crystal; system; theory; remark; Arrhenius activation energy E_a with the adsorbed state as initial state, T = 250 °C [eV]; log10(A / s⁻¹) for the reaction from the adsorbed state at 250 °C; log10 of the rate constant from the adsorbed state in s⁻¹ at 250 °C; log10 of the reaction probability per surface collision at 250 °C
(101)-oriented α-cristobalite SiO₂ with surface Si–H species at an areal density of 4.9 nm⁻²; reaction Ru(tmm)(CO)3 → Ru(tmm)(CO)2* + CO (Ru(tmm)(CO)3 = tricarbonyl(trimethylenemethane)ruthenium), 1.63 nm² periodic slab, gas held at 10 Pa; transition-state theory on r²SCAN+rVV10; "this method missed its lab check on sticking probabilities; a higher saddle may lie on the way"; 1.88; 13.8; -4.3; -18.1